Simulation summary

According to PET-OMAD-S (machine-learned potential), S replacing P (site 2 of 2) in zirconium phosphide ZrP (space group R3m, rhombohedral) (1 in 14) has a substitution energy E_sub of -0.5 eV.
According to r2SCAN, As substituting for In in corundum-type In2O3 (space group R-3c) (1 in 12) has a substitution energy E_sub of 3.1 eV.
According to r2SCAN-L, a neutral Sb vacancy in Ti6PdSb2 (space group P31m) (27-atom cell, from the pure elements) (remark: doubtful: it includes the strain energy of another functional's geometry) has a formation enthalpy of 3.8 eV.
According to SevenNet-0 (machine-learned potential), BaSrPt (space group P3m1) has a single-crystal elastic constant C11 of 24.26 GPa, a single-crystal elastic constant C12 of 7.10 GPa, a single-crystal elastic constant C13 of 3.46 GPa, a single-crystal elastic constant C33 of 12.04 GPa and a single-crystal elastic constant C44 of -0.04 GPa.
At the EV93 level, Os replacing Fe (site 2 of 3) in Hf-Fe-Ni compound Hf6Fe5Ni (space group C2/m, monoclinic) (1 in 10) shows a DOS within ~0.4 eV of EF of 0.631 states/eV per atom.
At the r2SCAN level, Ru replacing W in tungsten arsenide WAs2 (space group C2/m, monoclinic) (1 in 12) shows a lattice parameter along the a axis of 9.060 Å, a lattice parameter b of 3.367 Å, a cell length c of 7.692 Å, an average distance from the dopant site to its 11 nearest neighbors of 2.827 Å and a lattice volume change on a per-atom basis of -0.037 %.
At the mBEEF level, Sn replacing Y in YAP (YAlO3) (1 in 8) shows a net μ_spin per cell of 0.999 μ_B and a largest atomic spin magnetic moment of 0.452 μ_B.
According to HSE06, a neutral N vacancy (site 6 of 8) in In3Ga5N8 (space group Pm) (32-atom cell) has a calculated maximum gap around the Fermi energy of 2.123 eV and a calculated ε(lowest unoccupied) − ε(highest occupied) of 0.000 eV.
According to r2SCAN, In replacing Nb in a sheet of niobium telluride NbTe2 (1 in 12) has a lattice parameter along the a axis of 3.734 Å, a vertical height h between the lowest and highest atoms of 3.877 Å, an average distance from the dopant site to its 6 nearest neighbors of 3.028 Å and a relative change in area per atom of 1.123 %.
According to PBEsol, P replacing Te (site 2 of 2) in ordered ZnS0.2Te0.8 (space group Cm, monoclinic) (1 in 12) (remark: doubtful) has a substitution energy E_sub of 0.9 eV.
At the PBEsol level, the barium tin sulfide BaSnS3 (space group Pnma, orthorhombic) shows a volume per atom of 24 Å^3/atom.
At the sX-LDA level, Se replacing S (site 2 of 6) in cadmium mercury sulfide Cd2HgS3 (space group Cm, monoclinic) (1 in 18) shows a calculated maximum gap around the Fermi energy of 1.185 eV and a calculated ε(lowest unoccupied) − ε(highest occupied) of 1.185 eV.
At the r2SCAN level, the Cu-Ag-Al compound CuAgAl12 (space group C2/m, monoclinic) (remark: doubtful: it includes the strain energy of another functional's geometry) shows an enthalpy of mixing ΔH_mix from the R-3m end members AgAl6 and CuAl6 of 5.781 meV per atom.
According to PBEsol, the strontium gold phosphide SrAuP (space group P-6m2, hexagonal) has a volume per atom of 23 Å^3/atom.
At the PBEsol level, ordered In0.5Al0.5As0.25Sb0.75 (space group Cm, monoclinic) shows a calculated ε(lowest unoccupied) − ε(highest occupied) of 0.000 eV.
At the r2SCAN level, Al substituting for B (site 2 of 2) in Ca4LuB3O10 (space group Cm) (1 in 6) shows a lattice parameter along the a axis of 8.181 Å, a lattice parameter b of 16.09 Å, a cell length c of 3.474 Å, an average distance from the dopant site to its 3 nearest neighbors of 1.719 Å and a lattice volume change on a per-atom basis of 2.438 %.